Simulation summary

According to ωB97M-V/SMD//B3LYP-D4, the second intermediate minimum along the reaction coordinate for Si–N scission by H3PO4 in the water-solvated silicon nitride model cluster Si(NHSiH3)2F-NHSiH3 (3 further explicit waters, etchant at 1 mol/L, associative path; at this point: adduct) has a WBI of the Si–N bond to the leaving group of 0.79, an IAO partial charge of the central Si of 1.79 e, a net atomic charge of the leaving N from IAO population analysis of -1.17 e and a Wiberg bond order of the new Si–O bond of 0.59.
At the ωB97M-V/SMD//B3LYP-D4 level, the first saddle point along the path for aqueous-phase Si–N cleavage by HF2⁻ in a Si(NH2)3–NHSi(NH2)3 cluster representing silicon nitride (3 further explicit waters, etchant at 1 mol/L, associative path; at this point: Si-F forms) shows a WBI of the Si–N bond to the leaving group of 0.73, an IAO partial charge of the central Si of 1.73 e, a net atomic charge of the leaving N from IAO population analysis of -1.19 e and a WBI(Si–F, forming) of 0.16.
At the ωB97M-V/SMD//B3LYP-D4 level, the third transition state for Si–N bond cleavage by aqueous H2F3⁻ in the silicon nitride cluster model SiF3-N(SiH3)2 (3 further explicit waters, etchant at 1 mol/L, associative path; at this point: 3 H transfers) shows a WBI of the Si–N bond to the leaving group of 0.51, an IAO partial charge of the central Si of 1.96 e and a net atomic charge of the leaving N from IAO population analysis of -1.27 e.
At the ωB97M-V/SMD//B3LYP-D4 level, the third intermediate in the aqueous cleavage of the Si-N bond of SiF3-NHSiH3 (a cluster model of silicon nitride) by H3PO4 (3 further explicit waters, etchant at 1 mol/L, associative path; at this point: adduct) shows a WBI of the Si–N bond to the leaving group of 0.46, an IAO partial charge of the central Si of 1.94 e and a net atomic charge of the leaving N from IAO population analysis of -0.94 e.
According to ωB97M-V/SMD//B3LYP-D4, the first transition state (TS1) for breaking the Si-N bond of the Si3N4 model cluster Si(NH2)2(OH)-NH2 with H3PO4 in water (3 further explicit waters, etchant at 1 mol/L, associative path; at this point: Si-O forms and H transfer) has a WBI of the Si–N bond to the leaving group of 0.88, an IAO partial charge of the central Si of 1.80 e, a net atomic charge of the leaving N from IAO population analysis of -1.04 e and a WBI(Si–O, forming) of 0.18.
According to ωB97M-V/SMD//B3LYP-D4, the first transition state in the aqueous cleavage of the Si-N bond of SiH(NH2)2-NHSiH3 (a cluster model of hydrogen-rich nitride or polysilazane) by OH⁻ (3 further explicit waters, etchant at 1 mol/L, associative path; at this point: Si-O forms) has a WBI of the Si–N bond to the leaving group of 0.75, an IAO partial charge of the central Si of 1.49 e, a net atomic charge of the leaving N from IAO population analysis of -1.19 e and a WBI(Si–O, forming) of 0.16.
According to ωB97M-V/SMD//B3LYP-D4, the second transition state in the aqueous cleavage of the Si-N bond of Si(OH)3-NH2 (a cluster model of silicon nitride) by water (3 further explicit waters, in pure water, associative path; at this point: Si-N breaks) has a WBI of the Si–N bond to the leaving group of 0.19, an IAO partial charge of the central Si of 1.90 e and a net atomic charge of the leaving N from IAO population analysis of -0.81 e.
At the ωB97M-V/SMD//B3LYP-D4 level, the second transition state for cleavage of the Si-N bond in the silicon nitride cluster model Si(NHSiH3)3-NH2 by aqueous HF2⁻ (3 further explicit waters, etchant at 1 mol/L, associative path; at this point: Si-N breaks) shows a WBI of the Si–N bond to the leaving group of 0.13, an IAO partial charge of the central Si of 1.81 e and a net atomic charge of the leaving N from IAO population analysis of -0.83 e.
According to ωB97M-V/SMD//B3LYP-D4, the third transition state in the aqueous cleavage of the Si-N bond of Si(OSiH3)3-NHSiH3 (a cluster model of silicon oxynitride) by F⁻ (3 further explicit waters, etchant at 1 mol/L, associative path; at this point: Si-F forms) has a WBI of the Si–N bond to the leaving group of 0.40, an IAO partial charge of the central Si of 1.83 e, a net atomic charge of the leaving N from IAO population analysis of -0.93 e and a WBI(Si–F, forming) of 0.11.
According to ωB97M-V/SMD//B3LYP-D4, the second intermediate in the aqueous cleavage of the Si-N bond of Si(OH)3-NHSiH3 (a cluster model of silicon nitride) by water (helped by acetic acid) (3 further explicit waters, etchant at 1 mol/L, associative path; at this point: adduct) has a WBI of the Si–N bond to the leaving group of 0.37, an IAO partial charge of the central Si of 1.85 e and a net atomic charge of the leaving N from IAO population analysis of -0.94 e.
At the ωB97M-V/SMD//B3LYP-D4 level, the fifth intermediate in the aqueous cleavage of the Si-N bond of Si(NHSiH3)(NH2)2-NHSiH3 (a cluster model of silicon nitride) by water (helped by H3PO4) (3 further explicit waters, etchant at 1 mol/L, associative path; at this point: adduct) shows a WBI of the Si–N bond to the leaving group of 0.42, an IAO partial charge of the central Si of 1.74 e, a net atomic charge of the leaving N from IAO population analysis of -0.92 e and a Wiberg bond order of the new Si–O bond of 0.76.
At the ωB97M-V/SMD//B3LYP-D4 level, the second intermediate in the aqueous cleavage of the Si-N bond of Si(OSiH3)2(OH)-NHSiH3 (a cluster model of silicon oxynitride) by HF (3 further explicit waters, etchant at 1 mol/L, associative path; at this point: adduct) shows a WBI of the Si–N bond to the leaving group of 0.43, an IAO partial charge of the central Si of 1.89 e, a net atomic charge of the leaving N from IAO population analysis of -0.93 e and a Wiberg bond order of the new Si–F bond of 0.50.